DFT results

crystal & space group & system & functional & density of states within about 0.2 eV of the Fermi level [states/eV per atom] \\
\hline
Cu2Si2Zn & No. 12 & +1% biaxial strain parallel to (001) & r2SCAN-L & 0.308 \\